Computed values

When face-centered cubic Au(111) on top of orthorhombic Ca2Sn(001) is calculated with r2SCAN+rVV10 (remark: this method failed a lab check: work of separation), the work of separation is 1.89 J/m². When 3C-Ag(111) on top of tetragonal Ag2BaGeS4(100) is calculated with r2SCAN+rVV10 (remark: this method failed a lab check: work of separation), the work of separation is 0.908 J/m². We ran r2SCAN+rVV10 on orthorhombic FeP2(101) on top of cubic Na2S(111) and found that its work of separation is 0.545 J/m², its shortest distance across is 2.20 Å and its interface dipole is 2.15 eV. When hexagonal Hf(0001) on top of face-centered cubic Au(111) is calculated with r2SCAN+rVV10, the work of separation is 3.88 J/m², the shortest distance across is 2.69 Å and the contact potential is -0.692 eV. When tetragonal CuAl2(110) on top of orthorhombic LaRh(010) is calculated with r2SCAN+rVV10, the work of separation is 2.29 J/m², the shortest distance across is 2.55 Å and the contact potential is 1.52 eV. When hexagonal Zr(0001) on top of face-centered cubic Au(111) is calculated with r2SCAN+rVV10, the work of separation is 3.68 J/m², the shortest distance across is 2.71 Å and the contact potential is -0.811 eV. When rhombohedral B13C2(01-12) on top of cubic AuZn(110) is calculated with r2SCAN+rVV10, the work of separation is 2.80 J/m², the shortest distance across is 2.02 Å and the contact potential is 0.0770 eV. We ran r2SCAN+rVV10 on Cmcm SrSn(010) on Fm-3m Co(111) and found that its work of separation is 1.67 J/m², its shortest distance across is 2.70 Å and its contact potential is -3.21 eV. When Pm-3m NiAl(110) on Pm-3m BaNbO3(100), fit 3 is calculated with r2SCAN+rVV10, the work of separation is 1.88 J/m², the shortest distance across is 2.11 Å and the contact potential is 2.34 eV. We ran r2SCAN+rVV10 on body-centered cubic Ta(100) on top of tetragonal SnO(001) (remark: this method failed a lab check: work of separation) and found that its work of separation is 1.39 J/m². When tetragonal GeO2(100) on top of orthorhombic ScAlO3(001) is calculated with r2SCAN+rVV10, the work of separation is 3.11 J/m², the shortest distance across is 1.79 Å and the interface dipole is 2.14 eV. When Pnnm FeSe2(001) on Cmcm Ta3N5(001) is calculated with r2SCAN+rVV10, the work of separation is 1.10 J/m², the shortest distance across is 1.89 Å and the interface dipole is 0.631 eV. We ran r2SCAN+rVV10 on tetragonal CaHCl(001) on top of hexagonal ZnO(10-10), lattice match 2 and found that its work of separation is 0.355 J/m², its shortest distance across is 2.54 Å and its interface dipole is -0.541 eV. We ran r2SCAN+rVV10 on P-3m1 SnSe2(0001) on I-42d CuGaSe2(101) and found that its work of separation is 0.286 J/m², its shortest distance across is 2.35 Å and its interface dipole is 0.380 eV. When the NaTaCl6 homobilayer is calculated with r2SCAN+rVV10, the work of separation is 0.219 J/m², the shear stiffness is 15.0 GPa/nm and the gap between the layers' outermost nuclei is 0.130 Å. When hexagonal YSi2(11-20) on top of orthorhombic Ag3PS4(100) is calculated with r2SCAN+rVV10 (remark: this method failed a lab check: work of separation), the work of separation is 1.12 J/m².